Calculations on orthorhombic WTiO4 (space group No. 65) (+3% (010) biaxial strain, out-of-plane dimension fixed) with DFT-PBE yield a N(E) within ~0.2 eV of EF of 0.689 states/eV per atom.

With DFT (LDA), we obtain for monoclinic ScTaP2Cl2 (space group No. 10) (P = 4 GPa) a N(E) within ~0.2 eV of EF of 0.399 states/eV per atom.

With DFT-PBE, we obtain for Mn2ZnAl (space group P4/mmm) (-0.8% uniaxial strain along [001]) a net magnetic moment μ of 1.26 μB/atom.

With PET-OMat-S (machine-learned potential), we obtain for orthorhombic ZrGe3O8 (space group No. 21) an average volume per atom of 11.8 Å3/atom.

Calculations on trigonal MgPb3Se2Te2 (space group No. 156) with PET-OMat-S (machine-learned potential) yield a ΔHf of -0.49 eV per atom.

With rSCAN, we obtain for orthorhombic NiSO4 (space group No. 63) a calculated bandgap of 2.14 eV.

Calculations on orthorhombic TiSnO4 (space group No. 30) with DFT-PBE yield a static relative permittivity of 22.8.

Calculations on epsilon-FeSi (space group P213) (+1.6% uniaxial strain along [111]) with DFT-PBE yield a softest optical mode frequency at q = 0 (negative if unstable) of 203.0 cm-1.

Calculations on monoclinic SnGeO4 (space group No. 12) (with the lattice vectors of SnSiO4) with HSE06@PBE yield a calculated minimum vertical band gap of 4.115 eV.

Calculations on Ga4AlP5 (space group I-4m2) with DFT-r2SCAN yield an average volume per atom of 20.3 Å3/atom.

With TPSS, we obtain for tetragonal LuSr2VO6 (space group No. 123) a N(E) within ~0.2 eV of EF of 0.176 states/eV per atom.

Calculations on L12 Pd3Pt with DFT-PBEsol yield a N(E) within ~0.2 eV of EF of 1.891 states/eV per atom and a mean magnitude of the group velocity on the Fermi surface of 2.811 10⁵ m/s.

With DFT-PBEsol, we obtain for ZrCrN2 (space group P4/mmm) a N(E) within ~0.2 eV of EF of 0.354 states/eV per atom, a mean magnitude of the group velocity on the Fermi surface of 5.768 10⁵ m/s, a spin polarisation of the electronic states near the Fermi level of 17.50 % and a largest on-site spin moment of 2.687 Bohr magnetons.

Calculations on tetragonal Hf2VRh (space group No. 123) with MACE-MPA-0 (machine-learned potential) yield a ΔHf of -0.44 eV per atom.

Calculations on cubic YPtCu4 (space group No. 216) with DFT (LDA) yield a N(E) within ~0.2 eV of EF of 0.589 states/eV per atom.

Calculations on TiTaAl2 (space group Pmmm) with PET-OMat-S (machine-learned potential) yield a softest optical mode frequency at q = 0 (negative if unstable) of 90.81 cm-1.

With HSE06@PBE, we obtain for orthorhombic BaSrCa2Sn2 (space group No. 31) ([001]–[100] shear strain: +3.6%) a calculated bandgap of 0.58 eV.

With GFN1-xTB (tight binding), we obtain for trigonal In3GaN4 (space group No. 156) (under biaxial strain of +2.4% in the (10-10) plane) an average volume per atom of 16.6 Å3/atom.

Calculations on rhombohedral Zn3InGaO6 (space group No. 160) with DFT-PBE yield a length of lattice vector a of 3.339 Å, a cell parameter along the c axis of 42.05 Å, a ρ of 5.849 g/cm³ and an average nearest-neighbour interatomic distance of 2.003 Å.

With DFT-PBEsol, we obtain for hexagonal Co3Pd (space group No. 187) an ωp ∥ c of 5.450 eV, a directionally averaged resistivity–mean free path product of 6.942 10⁻¹⁶ Ω m², a resistivity–mean free path product in the basal plane of 6.698 10⁻¹⁶ Ω m² and a ρ0 × λ (∥ c) of 7.487 10⁻¹⁶ Ω m².

Calculations on rhombohedral Y2Sc2AlN5 (space group No. 160) with PET-OMAD-S (machine-learned potential) yield a softest optical mode frequency at q = 0 (negative if unstable) of 102.0 cm-1.

With AM05+SOC, we obtain for orthorhombic PtNiGe2 (space group No. 26) a N(E) within ~0.2 eV of EF of 0.304 states/eV per atom.

Calculations on tetragonal CuAgAl2Se4 (space group No. 82) (under biaxial strain of -2% in the (001) plane) with PBEsol+D3(BJ) yield a calculated bandgap of 0.94 eV.

With DFT-PBE, we obtain for tetragonal CdTe (space group No. 139) an energy difference ΔE vs. the rock salt (B1) structure of 1.48 meV/atom.

With DFT-r2SCAN, we obtain for Sr2TiNbO6 (space group P4/mmm) (+0.8% uniaxial strain along [110]) an average volume per atom of 12.7 Å3/atom.

With PBE+rVV10L, we obtain for cubic AuInCr4S8 (space group No. 216) (opposite spins on successive (001) layers) (remark: doubtful: it includes the strain energy of another functional's geometry) an E − E(FM start) of 36.55 meV per Cr atom.

With PET-OMat-S (machine-learned potential), we obtain for MgNiFe4O8 (space group R3m) (+2.25% shear strain between [11-20] and [0001]) a strain energy of 0.942 meV/atom and a τ_shear of 1.245 GPa.

Calculations on fcc Cu with AM05 yield an incompressibility of 164 GPa. When it is measured, the bulk modulus is 140 GPa (cold-drawn).

With DFT-PBE, we obtain for cubic Sn4Ge3C (space group No. 215) a length of lattice vector a of 5.934 Å, a ρ of 5.601 g/cm³, an average nearest-neighbour interatomic distance of 2.450 Å, a distance from germanium to the closest atom in its first coordination shell of 2.662 Å and a maximum distance from Ge to its first-shell neighbors of 2.662 Å.

With PET-OMat-S (machine-learned potential), we obtain for trigonal Co9Cu5 (space group No. 156) a softest optical mode frequency at q = 0 (negative if unstable) of 27.01 cm-1.

With DFT (LDA), we obtain for tetragonal Hf3ZrO8 (space group No. 115) (+1.6% (110) biaxial strain, out-of-plane dimension fixed) (remark: doubtful) a hole effective mass (harmonic mean over directions) of 1.579 m_0.

With GFN1-xTB (tight binding), we obtain for cubic Ge7C (space group No. 215) a G_VRH of 36.51 GPa, a Young's modulus (Voigt–Reuss–Hill average) of 95.64 GPa, an elastic stiffness coefficient c11 of 125.2 GPa, an elastic stiffness coefficient c12 of 63.13 GPa and an elastic stiffness coefficient c44 of 40.69 GPa.